Calculated properties

formula	symmetry	functional	result	experiment
AlMgAu<sub>4</sub>Pd<sub>6</sub>	#38	r²SCAN	density ρ 12.97 g/cc; mean NN distance 2.683 Å; lattice parameter a 7.181 Å; unit cell dimension b 4.189 Å; c-axis length 12.58 Å; mean bond length at the Al site for 12-fold coordination 2.765 Å	-
Co<sub>3</sub>SiGe<sub>2</sub>	#164	r²SCAN	density ρ 8.338 g/cc; mean NN distance 2.441 Å; lattice parameter a 4.025 Å; c-axis length 4.969 Å; mean bond length at the Si site for 8-fold coordination 2.464 Å; mean bond length at the Ge site for 8-fold coordination 2.476 Å	-
Ga<sub>2</sub>Cu<sub>8</sub>ScGd	#115	GGA-PBEsol	density ρ 8.420 g/cc; mean NN distance 2.543 Å; mean bond length at the Gd site for 16-fold coordination 2.949 Å; mean bond length at the Sc site for 16-fold coordination 2.877 Å	-
cobalt arsenide sulfide (CoAsS)	#198	HSE	density ρ 6.498 g/cc; mean NN distance 2.269 Å; lattice parameter a 5.535 Å; mean bond length at the Co site for 6-fold coordination 2.308 Å	density = 6330 kg/m³ (cobaltite), a = 5.6 Å (cobaltite, cubic (NiSbS type))
Hg<sub>3</sub>Zn<sub>5</sub>Se<sub>4</sub>Te<sub>4</sub>	#8	r²SCAN	density ρ 6.495 g/cc; mean NN distance 2.558 Å; lattice parameter a 14.88 Å; unit cell dimension b 8.548 Å; c-axis length 7.056 Å; lattice angle β of the conventional cell 90.08 degrees	-
Zr<sub>2</sub>O<sub>2</sub>TeS	#8	r²SCAN+D3(BJ)	density ρ 5.684 g/cc; mean NN distance 2.317 Å; lattice parameter a 20.66 Å; unit cell dimension b 3.578 Å; c-axis length 6.195 Å; lattice angle β of the conventional cell 107.3 degrees	-
Sr<sub>8</sub>TeSe<sub>3</sub>H<sub>8</sub>	#12	HSE	density ρ 4.267 g/cc; mean NN distance 2.628 Å; lattice parameter a 11.36 Å; unit cell dimension b 11.36 Å; c-axis length 7.066 Å; lattice angle β of the conventional cell 113.6 degrees	-
Ga8SeS7	Cm	r²SCAN+D3(BJ)	density ρ 4.096 g/cc; mean NN distance 2.334 Å; lattice parameter a 31.74 Å; unit cell dimension b 3.601 Å; c-axis length 6.230 Å; lattice angle β of the conventional cell 101.3 degrees	-